Within r2SCAN, chlorine on the selenium site (ClSe) (next to 3 Cu and 1 Si) in Cu<sub>2</sub>Se<sub>3</sub>Si (No. 44) (1 in every 15 substituted) is found to have a unit-cell edge length a of 3.978 Å, a length of lattice vector b of 11.57 Å, a lattice parameter c of 5.513 Å, an average nearest-neighbor distance at the 4-coordinate dopant site of 2.821 Å and a ΔV/V (per-atom volumes) of 2.075 %.
Within r2SCAN, CoHf<sub>3</sub>Sb<sub>2</sub>Ti<sub>3</sub> (No. 189) is found to have a unit-cell edge length a of 7.579 Å, a lattice parameter c of 3.436 Å, a calculated density of 9.534 g/cm^3, a mean NN distance of 2.723 Å and a mean interatomic distance between titanium and its 13 nearest neighbouring atoms of 3.112 Å.
AgPt<sub>6</sub>Zr (No. 123) was studied in PBEsol, where its unit-cell edge length a equals 3.974 Å, its lattice parameter c equals 7.910 Å, its calculated density equals 18.20 g/cm^3, its mean NN distance equals 2.799 Å and its mean interatomic distance between zirconium and its 12 nearest neighbouring atoms equals 2.800 Å.
Within r2SCAN, silicon on the arsenic site (SiAs) (next to 4 Al) in Al<sub>3</sub>As<sub>2</sub>GaSb<sub>2</sub> (No. 160) (1 in every 8 substituted) is found to have a unit-cell edge length a of 4.175 Å, a lattice parameter c of 41.46 Å, an average nearest-neighbor distance at the 4-coordinate dopant site of 2.442 Å and a ΔV/V (per-atom volumes) of -0.208 %.
Within r2SCAN, Cu<sub>3</sub>GaGe<sub>4</sub>La<sub>2</sub> (No. 115) is found to have a unit-cell edge length a of 4.273 Å and a lattice parameter c of 10.19 Å.
Within r2SCAN, MoN<sub>3</sub>Ta<sub>2</sub> (No. 26) is found to have a unit-cell edge length a of 2.892 Å, a length of lattice vector b of 8.934 Å and a lattice parameter c of 5.200 Å.
Within r2SCAN, phosphorus on the nitrogen site (PN) in CCrNNb (No. 123) (1 in every 8 substituted) is found to have a unit-cell edge length a of 3.126 Å, a lattice parameter c of 4.335 Å, an average nearest-neighbor distance at the 6-coordinate dopant site of 2.352 Å and a ΔV/V (per-atom volumes) of 3.053 %.
Within r2SCAN, zinc on the tin site (ZnSn) (7-fold site) in Ru<sub>3</sub>Sn<sub>7</sub> (No. 229) (1 in every 28 substituted) is found to have a unit-cell edge length a of 9.384 Å, an average nearest-neighbor distance at the 7-coordinate dopant site of 2.808 Å and a ΔV/V (per-atom volumes) of -0.677 %.
Within PBEsol, Co<sub>5</sub>Fe<sub>7</sub>NiPd (No. 99) is found to have a unit-cell edge length a of 2.729 Å and a lattice parameter c of 21.27 Å.
CoMnS<sub>3</sub> (No. 11) was studied in PBEsol, where its unit-cell edge length a equals 5.833 Å, its length of lattice vector b equals 3.264 Å, its lattice parameter c equals 7.787 Å, its calculated density equals 4.852 g/cm^3, its mean NN distance equals 2.225 Å and its lattice parameter β (conventional cell) equals 104.1 °.
Hafnium on the niobium site (HfNb) in C15 Cr<sub>2</sub>Nb (No. 227) (1 in every 8 substituted) was studied in r2SCAN, where its unit-cell edge length a equals 6.930 Å, its average nearest-neighbor distance at the 16-coordinate dopant site equals 2.913 Å and its ΔV/V (per-atom volumes) equals 0.734 %.
Na<sub>6</sub>O<sub>9</sub>S<sub>2</sub> (No. 139) was studied in r2SCAN, where its unit-cell edge length a equals 6.785 Å and its lattice parameter c equals 9.594 Å.
Na substituting for Pb (6-fold site) in Pb3O4 (P42/mbc) (1 in 12) was studied in r2SCAN, where its unit-cell edge length a equals 8.667 Å, its lattice parameter c equals 6.769 Å, its average nearest-neighbor distance at the 6-coordinate dopant site equals 2.342 Å and its ΔV/V (per-atom volumes) equals -3.228 %.
Within HSE06, Se substituting for S (site 2 of 2) in ScBi3S6 (R-3) (1 in 24) is found to have a unit-cell edge length a of 11.96 Å, a lattice parameter c of 12.90 Å, an average nearest-neighbor distance at the 4-coordinate dopant site of 2.870 Å and a ΔV/V (per-atom volumes) of 0.635 %.
Within HSE06, Zn substituting for Si (site 2 of 2) in two-layer pseudowollastonite (CaSiO3) (C2/c) (1 in 6) is found to have a unit-cell edge length a of 12.15 Å, a length of lattice vector b of 7.159 Å, a lattice parameter c of 10.39 Å, an average nearest-neighbor distance at the 4-coordinate dopant site of 1.923 Å and a ΔV/V (per-atom volumes) of 4.363 %.
Within r2SCAN+D3(BJ), Hf<sub>3</sub>S<sub>3</sub>Se<sub>7</sub>Ta<sub>2</sub> (No. 156) is found to have a unit-cell edge length a of 3.610 Å and a lattice parameter c of 30.60 Å.